transition-state theory with Eckart tunneling on r²SCAN-D4//ωB97X-D3(BJ) predicts that the gas-phase reaction Si(CH3)3(NHSi(CH3)3) + SiH(OSiH3)3 → Si(CH3)3(Si(OSiH3)3) + Si(CH3)3(NH2) (second reactant: a molecular model of a hydride; surface modeled: silica) (remark: not checked against measurements) has a log10 of the rate constant in cm³ molecule⁻¹ s⁻¹ (100 °C, high-pressure limit) of -47.3, a log10 of the rate constant in cm³ molecule⁻¹ s⁻¹ (200 °C, high-pressure limit) of -40.9, a log10 of the rate constant in cm³ molecule⁻¹ s⁻¹ (300 °C, high-pressure limit) of -36.6 and a log10 of the rate constant in cm³ molecule⁻¹ s⁻¹ (400 °C, high-pressure limit) of -33.7.
r²SCAN+rVV10 predicts that the reaction Si2H5* + H* → SiH2* + SiH4(g) (elimination from an adsorbed fragment; the group's SiH3 leaves with the other site's H, and its Si atom bonds to that site) at two bonded surface atoms (Ge-Si2H5 and Ge-H) on otherwise H-covered Si(110) (1.25 nm² cell) (remark: its k-points omit Γ, so the gap may be too wide) has a highest occupied level of the slab (before the step, relative to vacuum) of -5.29 eV, a lowest unoccupied level of the slab (before the step, relative to vacuum) of -3.25 eV and a highest occupied level of the slab (after the step, with any gaseous product gone, relative to vacuum) of -4.94 eV.
harmonic transition-state theory on r²SCAN+rVV10//rev-vdW-DF2 predicts that the dissociation step Mo(NH₃)(CO)₄(ad) → Mo(NH₃)(CO)₃(ad) + CO(ad) on β-Mo₂N(001) with mixed Mo/N termination (remark: the same calculation in rev-vdW-DF2 missed its lab check on barriers; only an estimate, as no saddle converged) has a log10 of the forward rate constant in s⁻¹ (200 °C) of 7.7, a log10 of the forward rate constant in s⁻¹ (300 °C) of 8.5, a log10 of the forward rate constant in s⁻¹ (400 °C) of 9.0 and a log10 of the backward rate constant in s⁻¹ (300 °C, per site at unit coverages) of 6.7.
transition-state theory with Eckart tunneling on PBE0-D3(BJ)//ωB97X-D3(BJ) gives the gas-phase protolysis Al(C2H5)3 + CH3OH → Al(C2H5)2(CH3O) + C2H6 (remark: the same calculation in ωB97M-V missed its lab check on rates; overstated, as the saddle lies below the reactants) a log10 of the rate constant in cm³ molecule⁻¹ s⁻¹ (100 °C, high-pressure limit) of -10.9, a log10 of the rate constant in cm³ molecule⁻¹ s⁻¹ (200 °C, high-pressure limit) of -11.6, a log10 of the rate constant in cm³ molecule⁻¹ s⁻¹ (300 °C, high-pressure limit) of -12.1 and a log10 of the rate constant in cm³ molecule⁻¹ s⁻¹ (400 °C, high-pressure limit) of -12.4.
rev-vdW-DF2 with HSE06 band edges gives Zr substituting for Be in wurtzite BeO (using elemental reference phases for the atomic chemical potentials) (remark: not converged with the cell's size; an unsure finite-size correction; not checked against measurements) a formation energy with Fermi level in mid gap of 5.66 eV and a most stable charge with Fermi level in mid gap of 2 e.
ωB97X-D3(BJ) gives the gas-phase oxidative addition Rh(C2H4)(acac) + CH3CH2I → Rh(C2H4)(C2H5)(acac)I (acac: acetylacetonate) a C-I distance (broken bond, in the product) of 3.27 Å, a C-I Mayer bond order (broken bond, in the product) of 0.00, a Rh-C distance (new bond in the product) of 2.04 Å, a Rh-C Mayer bond order (new bond in the product) of 1.02, a Rh-I distance (new bond in the product) of 2.58 Å and a Rh-I Mayer bond order (new bond in the product) of 1.00.
r²SCAN+rVV10 gives SiH2(NEt2)2 adsorbed on β-Si3N4(0001) with 6.0 OH and 6.0 NH per nm² (coverage 0.67 per nm², intact) (remark: the surface is metastable, as it has a lower form) a net Bader charge on the adsorbate of 0.10 e and a vacuum level shift on adsorption of -0.84 eV.
r²SCAN+rVV10 gives the etch step *HfF5 + *O + HF(g) + H2O(g) → *HfF5-F + *O-H + H2O(g) (HF splitting its H-F bond over HfF5 and O, with H2O as the proton's relay) on fluorinated m-HfO₂(1̄11) with 18.3 F/nm² (1.31 nm^2 surface supercell) (remark: other bonds change too; the saddle covers only a later part of the step; the saddle may be that of another motion; the surface is metastable, as it has a lower form) a zero-point correction to the activation barrier (from the start of the path) of -0.05 eV and a zero-point correction to the transition-state energy (relative to the separated reactants) of 0.19 eV.